Simulation summary

crystal; space group; functional; result
CsPF6; R-3m; an optimally tuned hybrid (PBE-based, with a spin-orbit correction); offset of the lowest direct gap above the band gap, calculated with the optimally tuned hybrid 0.00 eV
NaLiF2; Fd-3m; an optimally tuned hybrid (PBE-based); "offset of the lowest direct gap above the band gap, calculated with the optimally tuned hybrid 0.00 eV; tuned short-range Fock exchange fraction α 47.9 %; mean-square spread of the Wannier orbital chosen for optimal tuning 0.58 Å²"
Cs2Si2O3S2; Cmc21; an optimally tuned hybrid (PBE-based, with a spin-orbit correction); offset of the lowest direct gap above the band gap, calculated with the optimally tuned hybrid 0.00 eV
CsH4F5; Fdd2; an optimally tuned hybrid (PBE-based, with a spin-orbit correction); offset of the lowest direct gap above the band gap, calculated with the optimally tuned hybrid 0.03 eV
LiPN₂; #33; an optimally tuned hybrid (PBE-based); "offset of the lowest direct gap above the band gap, calculated with the optimally tuned hybrid 0.31 eV; tuned short-range Fock exchange fraction α 27.7 %; mean-square spread of the Wannier orbital chosen for optimal tuning 1.97 Å²"
KTaCl₆ (potassium hexachlorotantalate(V)); #82; an optimally tuned hybrid (PBE-based, with a spin-orbit correction); offset of the lowest direct gap above the band gap, calculated with the optimally tuned hybrid 0.00 eV
thortveitite-type indium pyrosilicate; -; an optimally tuned hybrid (PBE-based, with a spin-orbit correction); offset of the lowest direct gap above the band gap, calculated with the optimally tuned hybrid 0.10 eV
Li₂MgZrO₄; #119; an optimally tuned hybrid (PBE-based, with a spin-orbit correction); offset of the lowest direct gap above the band gap, calculated with the optimally tuned hybrid 0.22 eV
β-sodium acid sulfate; -; an optimally tuned hybrid (PBE-based); "offset of the lowest direct gap above the band gap, calculated with the optimally tuned hybrid 0.00 eV; tuned short-range Fock exchange fraction α 40.0 %; mean-square spread of the Wannier orbital chosen for optimal tuning 2.06 Å²"
Rb2LiVO4; Cmc21; an optimally tuned hybrid (PBE-based, with a spin-orbit correction); offset of the lowest direct gap above the band gap, calculated with the optimally tuned hybrid 0.06 eV
Ba2MgF6; I4/mmm; an optimally tuned hybrid (PBE-based, with a spin-orbit correction); offset of the lowest direct gap above the band gap, calculated with the optimally tuned hybrid 0.03 eV
PbFCl-type lead fluoride iodide; -; an optimally tuned hybrid (PBE-based, with a spin-orbit correction); offset of the lowest direct gap above the band gap, calculated with the optimally tuned hybrid 0.00 eV
TlNbO4; P2/c; an optimally tuned hybrid (PBE-based, with a spin-orbit correction); offset of the lowest direct gap above the band gap, calculated with the optimally tuned hybrid 0.13 eV
rocksalt muriate of potash; -; an optimally tuned hybrid (PBE-based); "offset of the lowest direct gap above the band gap, calculated with the optimally tuned hybrid 0.00 eV; tuned short-range Fock exchange fraction α 51.5 %; mean-square spread of the Wannier orbital chosen for optimal tuning 1.44 Å²"
LiBiSe₂; #164; an optimally tuned hybrid (PBE-based, with a spin-orbit correction); offset of the lowest direct gap above the band gap, calculated with the optimally tuned hybrid 0.02 eV
ordered Rb₀.₂Li₀.₈F; #141; an optimally tuned hybrid (PBE-based, with a spin-orbit correction); offset of the lowest direct gap above the band gap, calculated with the optimally tuned hybrid 0.15 eV
CaF2·5H2O; P1; an optimally tuned hybrid (PBE-based); "offset of the lowest direct gap above the band gap, calculated with the optimally tuned hybrid 0.18 eV; tuned short-range Fock exchange fraction α 42.9 %; mean-square spread of the Wannier orbital chosen for optimal tuning 1.24 Å²"
CsAlAs2S5; C2; an optimally tuned hybrid (PBE-based, with a spin-orbit correction); offset of the lowest direct gap above the band gap, calculated with the optimally tuned hybrid 0.20 eV
SrBeSi2N4; P-62c; an optimally tuned hybrid (PBE-based, with a spin-orbit correction); offset of the lowest direct gap above the band gap, calculated with the optimally tuned hybrid 0.00 eV
BaAg2GeS4; I-42m; an optimally tuned hybrid (PBE-based, with a spin-orbit correction); offset of the lowest direct gap above the band gap, calculated with the optimally tuned hybrid 0.50 eV
Na₂BeSi₅O₁₂; #82; an optimally tuned hybrid (PBE-based); "offset of the lowest direct gap above the band gap, calculated with the optimally tuned hybrid 0.00 eV; tuned short-range Fock exchange fraction α 38.4 %; mean-square spread of the Wannier orbital chosen for optimal tuning 0.88 Å²"
Li₂PbGeS₄; #121; an optimally tuned hybrid (PBE-based, with a spin-orbit correction); offset of the lowest direct gap above the band gap, calculated with the optimally tuned hybrid 0.05 eV
Ba₅(BO₃)₃Br; #20; an optimally tuned hybrid (PBE-based, with a spin-orbit correction); offset of the lowest direct gap above the band gap, calculated with the optimally tuned hybrid 0.08 eV
AsIO₆; #148; an optimally tuned hybrid (PBE-based, with a spin-orbit correction); offset of the lowest direct gap above the band gap, calculated with the optimally tuned hybrid 0.06 eV
Ba2LuNbO6; Fm-3m; an optimally tuned hybrid (PBE-based, with a spin-orbit correction); offset of the lowest direct gap above the band gap, calculated with the optimally tuned hybrid 0.00 eV
phenakite-type Be₂GeO₄; -; an optimally tuned hybrid (PBE-based, with a spin-orbit correction); offset of the lowest direct gap above the band gap, calculated with the optimally tuned hybrid 0.00 eV
Rb₂Ge₂O₃; #199; an optimally tuned hybrid (PBE-based, with a spin-orbit correction); offset of the lowest direct gap above the band gap, calculated with the optimally tuned hybrid 0.01 eV
LaCuOSe (lanthanum copper oxyselenide); #129; an optimally tuned hybrid (PBE-based, with a spin-orbit correction); offset of the lowest direct gap above the band gap, calculated with the optimally tuned hybrid 0.00 eV
Rb₃AuC₄; #166; an optimally tuned hybrid (PBE-based, with a spin-orbit correction); offset of the lowest direct gap above the band gap, calculated with the optimally tuned hybrid 0.05 eV
Sb₂(HPO₃)₃; #2; an optimally tuned hybrid (PBE-based, with a spin-orbit correction); offset of the lowest direct gap above the band gap, calculated with the optimally tuned hybrid 0.16 eV
NaInS₂; #166; an optimally tuned hybrid (PBE-based, with a spin-orbit correction); offset of the lowest direct gap above the band gap, calculated with the optimally tuned hybrid 0.23 eV
Na₂SiN₂; #72; an optimally tuned hybrid (PBE-based); "offset of the lowest direct gap above the band gap, calculated with the optimally tuned hybrid 0.34 eV; tuned short-range Fock exchange fraction α 27.4 %; mean-square spread of the Wannier orbital chosen for optimal tuning 1.42 Å²"